{"compound": "GaHg", "space_group": "P213, No. 198", "system": "uniaxial strain ∥ [001]: -2%", "method": "PET-OMAD-S (machine-learned potential)", "remark": "doubtful", "strain energy per atom [meV per atom]": -5.911, "σ (uniaxial, tension positive) [GPa]": 1.160}
{"compound": "In2Al3NP4", "space_group": "Cm, No. 8", "system": "(010)-plane biaxial strain: +2%", "method": "MACE-MPA-0 (machine-learned potential)", "strain energy per atom [meV per atom]": 8.626, "avg. in-plane stress (+ = tension) [GPa]": 3.365}
{"compound": "Li4Co3OF8", "space_group": "Cm, No. 8", "system": "(100)-plane biaxial strain: -2%", "method": "SevenNet-0 (machine-learned potential)", "strain energy per atom [meV per atom]": 2.872, "avg. in-plane stress (+ = tension) [GPa]": -2.354}
{"compound": "ordered Hf0.25Zr0.75O2", "space_group": "I-42m, No. 121", "system": "biaxially strained by +1.6% in the (110) plane, cell otherwise fixed", "method": "PET-OMAD-S (machine-learned potential)", "strain energy per atom [meV per atom]": 6.632, "avg. in-plane stress (+ = tension) [GPa]": 5.656}
{"compound": "HfTiZr2O8", "space_group": "I-42m, No. 121", "system": "(110)-plane biaxial strain: -0.75%", "method": "DFT-PBE", "strain energy per atom [meV per atom]": 0.629, "avg. in-plane stress (+ = tension) [GPa]": -1.042}
{"compound": "Rh2O3", "space_group": "R-3c", "system": "+0.8% biaxial strain in the (0001) plane", "method": "SevenNet-0+D3(BJ) (machine-learned potential)", "strain energy per atom [meV per atom]": 0.901, "avg. in-plane stress (+ = tension) [GPa]": 1.639}
{"compound": "BaSrTi2O6", "space_group": "Fm-3m", "system": "-4.5% uniaxial strain along [111], other dimensions held", "method": "rigid-ion Morse (force field)", "strain energy per atom [meV per atom]": 28.62, "σ (uniaxial, tension positive) [GPa]": -16.99}
{"compound": "Sn2Sb2Se5", "space_group": "Cm, No. 8", "system": "(001)-plane biaxial strain: +1.6%", "method": "PET-OMat-S (machine-learned potential)", "strain energy per atom [meV per atom]": 3.233, "avg. in-plane stress (+ = tension) [GPa]": 1.071}
{"compound": "InGa4As2Sb3", "space_group": "R3m", "system": "+3% biaxial strain in the (0001) plane", "method": "PET-OMat-S (machine-learned potential)", "strain energy per atom [meV per atom]": 16.23, "avg. in-plane stress (+ = tension) [GPa]": 2.849}
{"compound": "rutile tin dioxide", "system": "(110)-plane biaxial strain: +2.4%", "method": "r2SCAN+D3(BJ)", "strain energy per atom [meV per atom]": 22.43, "avg. in-plane stress (+ = tension) [GPa]": 11.84}
{"compound": "SnGe2SiO8", "space_group": "Pmmm, No. 47", "system": "(001)-plane biaxial strain: -0.75%", "method": "MACE-MPA-0 (machine-learned potential)", "strain energy per atom [meV per atom]": 2.253, "avg. in-plane stress (+ = tension) [GPa]": -4.874}
{"compound": "MgZn5O6", "space_group": "P3m1, No. 156", "system": "uniaxially strained by +3% along [1-100], zero transverse strain", "method": "PET-OMat-S+D3(BJ) (machine-learned potential)", "strain energy per atom [meV per atom]": 6.316, "σ (uniaxial, tension positive) [GPa]": 5.566}